Calculated properties

With harmonic transition-state theory on rev-vdW-DF2, we obtain for the ALD surface step Cu(CH3CH(CH2)CH3)* → Cu* + CH3CH(CH2)CH3* on the Al-terminated θ-CuAl2(001) slab (remark: this method missed its lab check on barriers) a base-10 logarithm of the forward reaction rate constant in s⁻¹ at 200 °C of 7.7, a base-10 logarithm of the forward reaction rate constant in s⁻¹ at 300 °C of 8.5 and a base-10 logarithm of the forward reaction rate constant in s⁻¹ at 400 °C of 9.1. Calculations on H on O's site in monoclinic ZrO2 (space group P21/c) (on the 4e site with 3 Zr + 1 O neighbours at a mean 2.21 Å) with r²SCAN yield a nearest-neighbor H-Zr distance (charge state 0) of 2.09 Å, a displacement of H from the lattice site in charge state 0 of 0.08 Å, a nearest-neighbor H-Zr distance (charge state -1) of 2.07 Å and a displacement of H from the lattice site in charge state -1 of 0.26 Å. Calculations on polar orthorhombic (Pca21) Hf0.5Zr0.5O2 with Ta on 6.25% of the cation sites and N on 3.12% of the anion sites (stress-free, one quasi-random Hf15Zr15Ta2O62N2 cell, single domain, axis 1 the long one and 3 along the polarization as counted from fluorite) with HSE (remark: not checked against measurements) yield an elastic constant C11 of 363 GPa, an elastic constant C22 of 419 GPa, an elastic constant C33 of 414 GPa, an elastic constant C23 of 135 GPa, an elastic constant C13 of 102 GPa and an elastic constant C12 of 137 GPa. With DFT-LDA, we obtain for wurtzite-structure GaN with 8.33% of its cation sites occupied by Y ((0001) film, +3% epitaxial strain, one Ga44Y4N48 SQS supercell) (remark: not checked against measurements) a piezoelectrically stiffened longitudinal sound velocity along the c axis of 7.28 km/s. Calculations on the gas-phase dissociative electron attachment e⁻ + ZnEtF → ZnF⁻ + C2H5 with PBE0-D3(BJ)//ωB97X-D3(BJ) (remark: not checked against measurements) yield a minimum energy thermochemically required for the reaction at 0 K of 1.00 eV. With HSE, we obtain for the (B(Si) + C(N)) complex in β-silicon nitride (charge -1, spin 1/2, on the N site with 3 Si at a mean 1.73 Å, about Cs symmetry, nucleus: N with 3 Si at 1.72 to 1.74 Å, 2.92 Å from the atom with the most spin, mean of 2 alike) an a_iso(¹⁴N) of 2.75 MHz, a ¹⁴N dipolar HFCC A_dip (A∥ = A_iso + 2A_dip) of 0.77 MHz, a ¹⁴N quadrupole coupling constant e²qQ/h of -2.34 MHz, a η of 0.12, a spin density integrated over the atom's Voronoi cell of 0.012 electrons and a local s-channel spin population (PAW-sphere projection) of 0.001 electrons. With PBEsol (partly with r2SCAN force constants) + T-matrix and Boltzmann transport, we obtain for a Mg(Ge) center in zinc-blende GeSi (chemically ordered model, uncharged defects at 1E20/cm³, 2 unpaired e⁻ per defect) (remark: the same calculation in r2SCAN missed its lab check; leaves out scattering by the defect's spin or reorientation; the change in the bonds probably reaches beyond the atoms calculated; rough, as its electronic state depends on the k-points; the real, disordered material conducts heat much less well) a lattice thermal conductivity κL at 200 K of 53.1 W/(m K), a lattice thermal conductivity κL at 400 K of 31.7 W/(m K) and a lattice thermal conductivity κL at 600 K of 23.6 W/(m K). With r2SCAN on HSE06 geometries, we obtain for a Cu(C) center in carbon (space group #227) (charge -2, spin 1/2, about Cs symmetry, nucleus: C with 4 C at 1.49 to 1.56 Å, 2.6 Å from the atom with the most spin, mean of 3 alike) (remark: in a test radical the isotropic part was over 25% off the all-electron value) a ¹³C Fermi contact term a of -14.7 MHz and a dipolar ¹³C hyperfine coupling constant T (A∥ = a_iso + 2T) of 0.70 MHz. Calculations on the etch step (*Si)3Si• + Br2(g) → (*Si)3SiBr + Br(g) (the dangling bond taking Br from Br2) on Si(111) with a monolayer of H (one on each outermost Si atom) (supercell cross-section 1.15 nm²) with HSE06-D3(BJ)//r2SCAN+rVV10 with a ωB97M-V cluster correction (remark: not checked against measurements; without the halogen atom's spin-orbit coupling) yield a reaction energy from separated reactants to separated products of -1.75 eV. With HISS, we obtain for an O dangling bond (backed by two Al) with F in place of the O near the interface of amorphous Al2O3 on monolayer MoS2 (2.0 angstroms inside the Al2O3 (amorphous) from interface 2) (remark: one site in one model; shallow levels aren't counted) an equilibrium defect charge for any Fermi-level position within the band gap of monolayer MoS2 of 0.00 e. With RPBE//r2SCAN+rVV10, we obtain for the reaction BH2* → BH* + H* (decomposition of an adsorbed fragment; the group's H moves to a surface Ge atom that is three or more bonds from its site, and its B atom bonds to a surface Ge atom that is two bonds from its site) at the two atoms of one dimer (Ge-BH2 and Ge-H) on otherwise clean Ge(001)-2×1, strained by −1.5% in its plane (2.48 nm² cell) (remark: not checked against measurements; the surface rearranged as it relaxed) a reaction energy for forming the product at the most favourable site found of 0.76 eV. Calculations on a Si dangling bond (backed by two Ge and one Si) with added OH near the interface of HfO2/SiO2 on Si0.75Ge0.25(001) strained to Si (lower Si0.75Ge0.25 (001) face against SiO2, interface 4, 0.6 Å into Si0.75Ge0.25) with r²SCAN (remark: one site in one model; this method missed its lab check) yield an O–H bond length in charge state 0 of 0.963 Å, a harmonic ν(O-H) at charge state 0 of 3779 1/cm, an anharmonic O–H stretching frequency, charge state 0 of 3602 1/cm, a harmonic ν(O-D) at q = 0 of 2751 1/cm and an anharmonic stretch wavenumber of the O-D bond, charge 0 of 2657 1/cm. Calculations on the second transition state in the aqueous cleavage of the Si-O bond of Si(OSiH3)2(OCH3)-OSiH3 (a cluster model of SiO2) by OH⁻ (3 further explicit waters, etchant at 1 mol/L, associative path; at this point: Si-O breaks) with B3LYP-D4/C-PCM yield a silicon–oxygen separation along the bond to the leaving group of 2.381 Å and an unsigned wavenumber of the imaginary mode of 161 1/cm. Calculations on a Co(Si) center in 4H-silicon carbide (space group #186) (4H, Si(h) site, charge state -2, 3 unpaired electrons, free-carrier scattering neglected, defect concentration 1×10²⁰ cm⁻³, directionally averaged) with HSE06 (partly with r2SCAN force constants) + T-matrix and Boltzmann transport (remark: the same calculation in r2SCAN missed its lab check on dopants that give free carriers; the defect's scattering is probably a little low; leaves out scattering by the defect's spin or reorientation; from a small supercell, whose images affect the defect strongly) yield a lattice thermal conductivity (T = 300 K, boundary mean free path Λb = 20 nm) of 25.4 W/(m K), a lattice thermal conductivity (T = 300 K, boundary mean free path Λb = 100 nm) of 54.4 W/(m K) and a lattice thermal conductivity (T = 300 K, boundary mean free path Λb = 1000 nm) of 102 W/(m K). Calculations on interstitial H near the interface of amorphous Al2O3 on amorphous SiO2 (0.3 Å into the amorphous SiO2 from interface 2, bonded to 1 O at charge +1, bonded to 1 Al at charge -1) with TASK (remark: one site in one model; shallow levels aren't counted; its depth differs with its charge) yield a stable charge state at the a-Al2O3 VBM of 1 e and a q(EF = E_CBM), a-Al2O3 of -1 e. With optB88-vdW//rev-vdW-DF2, we obtain for the surface reaction Al(CH3)2Cl(ads) + CoCl2(ads) → Al(CH3)2Cl2(ads) + CoCl(ads) on Al/Co-terminated CoAl(110) (remark: this method puts whole depositions too far uphill; a bond is so stretched that an adsorbate may be little more than its pieces; a pose with a barely broken bond is lower; the program warned about an electronic state) a ΔE of reaction with adsorbates at infinite separation of -0.63 eV.